DFT results

transition-state theory on r2SCAN+rVV10 run on amorphous Al2O3 surface bearing 7.2 OH groups per nm², reaction [C6H5N]H* + InCp → [C6H5N]In* + CpH (InCp = (cyclopentadienyl)indium) at a full inhibitor layer of aniline (bound by aniline + OH* → C6H6N* + H2O; 4.5 per nm²), in-plane cell area 1.11 nm², pressure of the gas 10 Pa (remark: not checked against measurements; from a constrained structure, not a true saddle; one patch of a glass that a learned potential made; the final products' energy is unknown; the slab has a lower form; with estimated vibrations) finished: log10(net TOF / s⁻¹) at 150 °C, without competing reactions = -39.6, log10(net TOF / s⁻¹) at 250 °C, without competing reactions = -32.0, log10(net TOF / s⁻¹) at 350 °C, without competing reactions = -26.8
rev-vdW-DF2//r2SCAN+rVV10 run on bare TiN(100), reaction RuCpEt(CO)2 → Ru(C5H5)Et(CO)* + CO* (RuCpEt(CO)2 = dicarbonyl(cyclopentadienyl)(ethyl)ruthenium), 1.16 nm² cell (remark: not checked against measurements) finished: reaction energy to the adsorbed products relative to the separated reactants (annealed surface) = -0.76 eV
r2SCAN+rVV10 run on bare Cu(111), reaction [C4H9S]* + AlH3(NMe3) → H* + [C4H9S]AlH2(NMe3) (AlH3(NMe3) = trihydrido(trimethylamine)aluminium) at a full inhibitor layer of butanethiol (bound by BuSH → C4H9S* + ½ H2; 6.1 per nm²), less one molecule per cell,, 1.48 nm² cell (remark: not checked against measurements; the top may be a constrained point on the way into the layer) finished: transition-state level, with the zero of energy at the separated reactants = -0.13 eV
transition-state theory on ωB97M-V//r2SCAN+rVV10 run on amorphous HfO2 with 6.7 OH per nm², reaction O-H* + HfCl4 → O-HfCl3* + HCl at a full inhibitor layer of methanethiol (bound by MeSH + OH* → CH3S* + H2O; 3.3 per nm²), less one molecule per cell,, 1.19 nm² cell, gas at 10 Pa (remark: not checked against measurements; from a constrained structure, not a true saddle; one patch of a glass that a learned potential made; with estimated vibrations) finished: base-10 logarithm of the unimolecular rate constant from the adsorbed state in s⁻¹ at 250 °C = 2.0, log10 γ (γ = reaction probability per collision) at 250 °C = 0.0
transition-state theory on r2SCAN+rVV10 run on bare Ru(10-10), reaction [C6H5N]H* + HfCl4 → [C6H5N]HfCl3* + HCl at a full inhibitor layer of aniline (bound by aniline → C6H6N* + ½ H2; 3.3 per nm²), 0.92 nm² cell, gas at 10 Pa (remark: not checked against measurements; from a constrained structure, not a true saddle; r2SCAN+rVV10's magnetism here may be an artefact; with estimated vibrations) finished: log10 of the prefactor of the reaction from the adsorbed state in s⁻¹ at 250 °C = 13.1
transition-state theory on optB88-vdW//r2SCAN+rVV10 run on amorphous SiO2 surface bearing 4.1 OH groups per nm², reaction O-H* + SiH2I2 → O-SiH2I* + HI at a full inhibitor layer of (dimethylamino)trimethylsilane (bound by SiMe3(NMe2) + H* → SiC3H9* + C2H7N; 2.8 per nm²), in-plane cell area 1.45 nm², pressure of the gas 10 Pa (remark: not checked against measurements; one patch of a glass that a learned potential made; the slab has a lower form; with estimated vibrations) finished: activation energy of the reaction from the adsorbed state, from the local Arrhenius slope at 400 °C = 1.54 eV, base-10 logarithm of the unimolecular rate constant from the adsorbed state in s⁻¹ at 400 °C = 0.5, log10 of the rate constant of the reverse reaction in s⁻¹ at 400 °C = -0.3, log10 γ (γ = reaction probability per collision) at 400 °C = -13.2
transition-state theory on optB88-vdW//r2SCAN+rVV10 run on bare W(110) surface, reaction C11H26NSi* → C8H17* + C3H9NSi* at a full inhibitor layer of (dimethylamino)dimethyl(octyl)silane (bound by SiMe2(nOct)(NMe2) → SiC11H26N* + CH3*; 1.3 per nm²), lateral cell area: 1.48 nm² (remark: r2SCAN+rVV10 missed its lab check on layers' densities and losses; an unconfirmed saddle; the products may lie far above their lowest places; the saddle may be that of another motion; with estimated vibrations) finished: log10 of the rate constant of the reverse reaction in s⁻¹ at 250 °C = 7.2
transition-state theory on optB88-vdW//r2SCAN+rVV10 run on bare CoSi2(111) slab with a Si-Co-Si top trilayer, reaction MoCl5 → MoCl4* + Cl* at a full inhibitor layer of aniline (bound by aniline → C6H6N* + H*; 3.6 per nm²), less one molecule per cell,, in-plane cell area 1.10 nm², pressure of the gas 10 Pa (remark: not checked against measurements; from a constrained structure, not a true saddle; with estimated vibrations) finished: activation energy of the reaction from the adsorbed state, from the local Arrhenius slope at 400 °C = 0.70 eV, base-10 logarithm of the unimolecular rate constant from the adsorbed state in s⁻¹ at 400 °C = 8.0, log10 of the rate constant of the reverse reaction in s⁻¹ at 400 °C = 2.4, log10 γ (γ = reaction probability per collision) at 400 °C = 0.0